DFT results

formula & case & method & result \\
\hline
second transition state in the aqueous cleavage of the Si-Si bond of Si(OSiH3)3-SiH3 (a cluster model of silicon under its native oxide) by OH⁻ & 3 further explicit waters, etchant at 1 mol/L, associative path; at this point: Si-Si breaks & ωB97M-V/SMD//B3LYP-D4 & Si-Si Wiberg bond order (bond to the leaving group) 0.32; IAO partial charge of the central Si 1.80 e; charge of the departing Si atom in the intrinsic atomic orbital basis -0.17 e \\
first transition state in the aqueous cleavage of the Si-Si bond of SiH(GeH3)(SiH3)-SiH3 (a cluster model of SiGe) by OH⁻ & 3 further explicit waters, etchant at 1 mol/L, associative path; at this point: Si-O forms & ωB97M-V/SMD//B3LYP-D4 & Si-Si Wiberg bond order (bond to the leaving group) 0.99; IAO partial charge of the central Si 0.20 e; charge of the departing Si atom in the intrinsic atomic orbital basis 0.40 e; Wiberg bond order of the Si–O bond being formed 0.14 \\
intermediate in the aqueous oxidation of the Si-Si bond of Si(SiH3)F2-SiH3 (a cluster model of silicon) by peracetic acid & 3 further explicit waters, etchant at 1 mol/L, multistep oxidation; at this point: adduct & ωB97M-V/SMD//B3LYP-D4 & Si-Si Wiberg bond order (bond to the leaving group) 0.90; IAO partial charge of the central Si 1.16 e; charge of the departing Si atom in the intrinsic atomic orbital basis 0.32 e; Wiberg bond order of the new Si–O bond 0.44 \\
first transition state in the aqueous oxidation of the Si-Si bond of Si(SiH3)(OH)2-SiH3 (a cluster model of silicon) by H2O2 with HF & 3 further explicit waters, etchant at 1 mol/L, its parts already together, multistep oxidation; at this point: Si-O forms and H transfer & ωB97M-V/SMD//B3LYP-D4 & Si-Si Wiberg bond order (bond to the leaving group) 0.90; IAO partial charge of the central Si 1.08 e; charge of the departing Si atom in the intrinsic atomic orbital basis 0.31 e; Wiberg bond order of the Si–O bond being formed 0.28 \\
second transition state in the aqueous oxidation of the Si-Si bond of Si(SiH3)(CH3)(OH)-SiH3 (a cluster model of silicon with carbon) by peracetic acid & 3 further explicit waters, etchant at 1 mol/L, multistep oxidation; at this point: Si-O forms, Si-Si breaks, O-O breaks and H transfer & ωB97M-V/SMD//B3LYP-D4 & Si-Si Wiberg bond order (bond to the leaving group) 0.72; IAO partial charge of the central Si 0.97 e; charge of the departing Si atom in the intrinsic atomic orbital basis 0.41 e \\
first transition state in the aqueous oxidation of the Si-Si bond of SiH3-SiH3 (a cluster model of silicon) by H2O2 with F⁻ & 3 further explicit waters, etchant at 1 mol/L, its parts already together, multistep oxidation; at this point: Si-O forms and 2 H transfers & ωB97M-V/SMD//B3LYP-D4 & Si-Si Wiberg bond order (bond to the leaving group) 0.99; IAO partial charge of the central Si 0.46 e; charge of the departing Si atom in the intrinsic atomic orbital basis 0.36 e; Wiberg bond order of the Si–O bond being formed 0.20 \\
transition state in the aqueous oxidation of the Si-Si bond of SiH2(SiH3)-SiH3 (a cluster model of silicon) by H2SO5 & 3 further explicit waters, etchant at 1 mol/L, its parts already together, one-step oxidation; at this point: 2 Si-O bonds form, Si-Si breaks, O-O breaks and 2 H transfers & ωB97M-V/SMD//B3LYP-D4 & Si-Si Wiberg bond order (bond to the leaving group) 0.76; IAO partial charge of the central Si 0.24 e; charge of the departing Si atom in the intrinsic atomic orbital basis 0.54 e; Wiberg bond order of the Si–O bond being formed 0.15 \\
second transition state in the aqueous cleavage of the Si-Si bond of SiH(SiH3)2-SiH3 (a cluster model of silicon) by water (helped by NH3) & 3 further explicit waters, etchant at 1 mol/L, associative path; at this point: Si-Si breaks & ωB97M-V/SMD//B3LYP-D4 & Si-Si Wiberg bond order (bond to the leaving group) 0.34; IAO partial charge of the central Si 0.55 e; charge of the departing Si atom in the intrinsic atomic orbital basis -0.14 e \\
the first intermediate in the aqueous cleavage of the Si-Si bond of SiHF-Si on an edge of a ten-atom cage cut from silicon and capped with H, as on a (100) face (a cluster model of silicon) by OH⁻ & 3 further explicit waters, etchant at 1 mol/L, associative path; at this point: adduct & ωB97M-V/SMD//B3LYP-D4 & Si-Si Wiberg bond order (bond to the leaving group) 0.89; IAO partial charge of the central Si 0.96 e; charge of the departing Si atom in the intrinsic atomic orbital basis -0.04 e; Wiberg bond order of the new Si–O bond 0.67 \\
second transition state in the aqueous oxidation of the Si-Si bond of SiH2(SiH3)-SiH3 (a cluster model of silicon) by HO2⁻ & 3 further explicit waters, etchant at 1 mol/L, multistep oxidation; at this point: Si-O forms, Si-Si breaks and O-O breaks & ωB97M-V/SMD//B3LYP-D4 & Si-Si Wiberg bond order (bond to the leaving group) 0.64; IAO partial charge of the central Si 0.08 e; charge of the departing Si atom in the intrinsic atomic orbital basis 0.72 e; Wiberg bond order of the Si–O bond being formed 0.14 \\
first transition state in the aqueous cleavage of the Si-Si bond of SiH3-SiH3 (a cluster model of silicon) by F⁻ with NH4⁺ & 3 further explicit waters, etchant at 1 mol/L, its parts already together, associative path; at this point: Si-F forms & ωB97M-V/SMD//B3LYP-D4 & Si-Si Wiberg bond order (bond to the leaving group) 1; IAO partial charge of the central Si 0.47 e; charge of the departing Si atom in the intrinsic atomic orbital basis 0.37 e; Wiberg bond order of the Si–F bond being formed 0.14 \\
first intermediate in the aqueous cleavage of the Si-Si bond of Si(SiH3)2(OH)-SiH3 (a cluster model of silicon) by HO2⁻ (keeping its O-O bond) & 3 further explicit waters, etchant at 1 mol/L, associative path; at this point: adduct & ωB97M-V/SMD//B3LYP-D4 & Si-Si Wiberg bond order (bond to the leaving group) 0.73; IAO partial charge of the central Si 0.79 e; charge of the departing Si atom in the intrinsic atomic orbital basis 0.14 e \\
second transition state in the aqueous cleavage of the Si-Si bond of Si(SiH3)(OH)F-SiH3 (a cluster model of silicon) by HF2⁻ & 3 further explicit waters, etchant at 1 mol/L, associative path; at this point: Si-Si breaks & ωB97M-V/SMD//B3LYP-D4 & Si-Si Wiberg bond order (bond to the leaving group) 0.20; IAO partial charge of the central Si 1.54 e; charge of the departing Si atom in the intrinsic atomic orbital basis -0.23 e \\
first intermediate in the aqueous cleavage of the Si-Si bond of SiH2(SiH3)-SiH3 (a cluster model of silicon) by F⁻ & 3 further explicit waters, etchant at 1 mol/L, associative path; at this point: adduct & ωB97M-V/SMD//B3LYP-D4 & Si-Si Wiberg bond order (bond to the leaving group) 0.96; IAO partial charge of the central Si 0.47 e; charge of the departing Si atom in the intrinsic atomic orbital basis 0.34 e; Wiberg bond order of the new Si–F bond 0.25 \\
first transition state in the aqueous oxidation of the Si-Si bond of SiH(OSiH3)2-SiH3 (a cluster model of silicon's native oxide) by H2O2 & 3 further explicit waters, etchant at 1 mol/L, multistep oxidation; at this point: Si-O forms and H transfer & ωB97M-V/SMD//B3LYP-D4 & Si-Si Wiberg bond order (bond to the leaving group) 0.91; IAO partial charge of the central Si 1.18 e; charge of the departing Si atom in the intrinsic atomic orbital basis 0.32 e; Wiberg bond order of the Si–O bond being formed 0.37 \\
second transition state in the aqueous cleavage of the Si-Si bond of Si(SiH3)2(OH)-SiH3 (a cluster model of silicon) by water & 3 further explicit waters, in pure water, associative path; at this point: Si-Si breaks and 2 H transfers & ωB97M-V/SMD//B3LYP-D4 & Si-Si Wiberg bond order (bond to the leaving group) 0.08; IAO partial charge of the central Si 1.05 e; charge of the departing Si atom in the intrinsic atomic orbital basis -0.26 e \\
first intermediate in the aqueous cleavage of the Si-Si bond of SiH2(OH)-SiF3 (a cluster model of silicon) by HF2⁻ & 3 further explicit waters, etchant at 1 mol/L, associative path; at this point: adduct & ωB97M-V/SMD//B3LYP-D4 & Si-Si Wiberg bond order (bond to the leaving group) 0.74; IAO partial charge of the central Si 1.03 e; charge of the departing Si atom in the intrinsic atomic orbital basis 1.44 e; Wiberg bond order of the new Si–F bond 0.40 \\
first transition state in the aqueous cleavage of the Si-Si bond of Si(OH)3-SiH3 (a cluster model of silicon) by two HF & 3 further explicit waters, etchant at 1 mol/L, its parts already together, associative path; at this point: Si-F forms & ωB97M-V/SMD//B3LYP-D4 & Si-Si Wiberg bond order (bond to the leaving group) 0.91; IAO partial charge of the central Si 1.51 e; charge of the departing Si atom in the intrinsic atomic orbital basis 0.34 e; Wiberg bond order of the Si–F bond being formed 0.20 \\
SiH$_2$(OH)–Si(SiH$_3$)$_2$GeH$_3$ in aqueous solution & reactant state, dash marks the bond to be attacked & ωB97M-V/SMD//B3LYP-D4 & Si-Si Wiberg bond order (bond to the leaving group) 0.94; IAO partial charge of the central Si 0.91 e; charge of the departing Si atom in the intrinsic atomic orbital basis -0.20 e; HOMO level -9.408 eV; LUMO energy (may be a diffuse state) 0.672 eV \\
first intermediate in the aqueous cleavage of the Si-Si bond of SiH2(OH)-SiF3 (a cluster model of silicon) by OH⁻ & 3 further explicit waters, etchant at 1 mol/L, associative path; at this point: adduct & ωB97M-V/SMD//B3LYP-D4 & Si-Si Wiberg bond order (bond to the leaving group) 0.68; IAO partial charge of the central Si 1.04 e; charge of the departing Si atom in the intrinsic atomic orbital basis 1.39 e \\
first transition state in the aqueous cleavage of the Si-Si bond of SiH2(SiH3)-SiH3 (a cluster model of silicon) by water (helped by ethylenediamine) & 3 further explicit waters, etchant at 1 mol/L, associative path; at this point: Si-O forms and H transfer & ωB97M-V/SMD//B3LYP-D4 & Si-Si Wiberg bond order (bond to the leaving group) 1; IAO partial charge of the central Si 0.27 e; charge of the departing Si atom in the intrinsic atomic orbital basis 0.38 e; Wiberg bond order of the Si–O bond being formed 0.14 \\
first transition state in the aqueous cleavage of the Si-Si bond of Si(OH)F2-SiH3 (a cluster model of silicon) by water & 3 further explicit waters, in pure water, associative path; at this point: Si-O forms and 2 H transfers & ωB97M-V/SMD//B3LYP-D4 & Si-Si Wiberg bond order (bond to the leaving group) 0.87; IAO partial charge of the central Si 1.61 e; charge of the departing Si atom in the intrinsic atomic orbital basis 0.25 e; Wiberg bond order of the Si–O bond being formed 0.51 \\
the first transition state in the aqueous cleavage of the Si-Si bond of Si(SiH3)(PH2)(OH)-SiH3 (a cluster model of silicon with phosphorus) by water & 3 further explicit waters, in pure water, associative path; at this point: Si-O forms and 2 H transfers & ωB97M-V/SMD//B3LYP-D4 & Si-Si Wiberg bond order (bond to the leaving group) 0.93; IAO partial charge of the central Si 0.89 e; charge of the departing Si atom in the intrinsic atomic orbital basis 0.32 e; Wiberg bond order of the Si–O bond being formed 0.55 \\
the second transition state in the aqueous oxidation of the Si-Si bond of SiH2-Si on an edge of a ten-atom cage cut from silicon and capped with H, as on a (100) face (a cluster model of silicon) by H2O2 & 3 further explicit waters, etchant at 1 mol/L, multistep oxidation; at this point: Si-O forms, Si-Si breaks and O-O breaks & ωB97M-V/SMD//B3LYP-D4 & Si-Si Wiberg bond order (bond to the leaving group) 0.84; IAO partial charge of the central Si 0.20 e; charge of the departing Si atom in the intrinsic atomic orbital basis 0.37 e; Wiberg bond order of the Si–O bond being formed 0.10 \\